Calculated properties

Crystal & System & Functional & Remark & E$_C$ − E$_F$ at the interface that the polarisation points away from [eV] & Electron Schottky barrier height with polarization pointing toward the interface [eV] & Hole barrier Φ$_h$ at the interface with negative bound polarization charge [eV] & Depth of the valence-band maximum below the electrode Fermi level (P toward the interface) [eV] \\
\hline
a shorted capacitor of polar (Pca21) HfO2 (111) between Ru(0001) electrodes & 8 cation planes thick, hcp Ru strained to fit the film, abrupt single-domain model, polarization counted from cubic fluorite & PBEsol with a finer k-mesh on r2SCAN+rVV10 geometries & the same calculation in HSE06 missed its lab check & 1.82 & 2.04 & 2.55 & 2.33 \\
shorted parallel-plate capacitor made of (0001)-oriented WZ Al$_{0.67}$Sc$_{0.33}$N and (111)-oriented, titanium-terminated TiN electrodes & N = 8 cation planes, zigzag-chain ordered alloy, rock-salt TiN electrodes strained to the film, abrupt, single domain, Ru monolayer in place of the first-plane electrode metal at the top interface, polarization pointing toward the bottom interface & PBEsol with a finer k-mesh on r2SCAN+rVV10 geometries & the same calculation in HSE06 missed its lab check; the electrode is strained by up to 5.6%; an electrode reconstructed & 1.41 & 1.37 & 1.43 & 1.46 \\